DFT results

Task: estimate the perturbation theory (r²SCAN) result for Ag2GeS3 in Cmc21, No. 36.
Answer: electronic permittivity, as AMSET was given it 7.2

Q: What does perturbation theory (r²SCAN) give for Pb3CdSe4 (lead cadmium selenide) in R-3m, No. 166?
A: The electronic permittivity, as AMSET was given it is 15.2.

Task: estimate the perturbation theory (r²SCAN) result for SiTe2 in C2/c, No. 15 (temperature: 600, bands: hse06, carriers: holes, doping: 19).
Answer: electronic permittivity, as AMSET was given it 9.2

Task: estimate the perturbation theory (r²SCAN) result for AgGaGeS4 in I-4, No. 82.
Answer: electronic permittivity, as AMSET was given it 5.7

Task: estimate the perturbation theory (r²SCAN) result for LaAg3S3 in R-3.
Answer: electronic permittivity, as AMSET was given it 7.0

Task: estimate the perturbation theory (r²SCAN) result for ordered Mg0.75Hg0.25Te in I-42m, No. 121 (temperature: 900, bands: hse06, carriers: holes, doping: 19).
Answer: electronic permittivity, as AMSET was given it 6.1

Task: estimate the perturbation theory (r²SCAN) result for SrGa4Se7 (strontium gallium selenide) in Pc, No. 7 (temperature: 900, bands: hse06, carriers: holes, doping: 19).
Answer: electronic permittivity, as AMSET was given it 6.2

Task: estimate the perturbation theory (r²SCAN) result for La2ZnO4 (lanthanum zinc oxide) in Pnma, No. 62.
Answer: electronic permittivity, as AMSET was given it 3.9

Task: estimate the perturbation theory (r²SCAN) result for Ba2ZnGe2O7 in P-421m.
Answer: electronic permittivity, as AMSET was given it 3.1

Q: What does perturbation theory (r²SCAN) give for CaSnCl4 in C2/m?
A: The electronic permittivity, as AMSET was given it is 3.4.

Task: estimate the perturbation theory (r²SCAN) result for RbCuHfSe3 (rubidium copper hafnium selenide) in Cmcm, No. 63 (temperature: 600, bands: hse06, carriers: electrons, doping: 19).
Answer: electronic permittivity, as AMSET was given it 7.6

Q: What does perturbation theory (r²SCAN) give for chalcopyrite BeSnP2 (temperature: 600, bands: hse06, carriers: holes, doping: 19)?
A: The electronic permittivity, as AMSET was given it is 9.8.

Q: What does perturbation theory (r²SCAN) give for Li2SrSiTe4 in I-42m?
A: The electronic permittivity, as AMSET was given it is 6.3.

Q: What does perturbation theory (r²SCAN) give for Cd3Te2Se in Imm2, No. 44 (temperature: 600, bands: hse06, carriers: holes, doping: 19)?
A: The electronic permittivity, as AMSET was given it is 7.2.

Q: What does perturbation theory (r²SCAN) give for Ba2GaGeP in P21/m, No. 11?
A: The electronic permittivity, as AMSET was given it is 15.7.

Q: What does perturbation theory (r²SCAN) give for half-Heusler ZrCoSb in F-43m?
A: The electronic permittivity, as AMSET was given it is 17.0.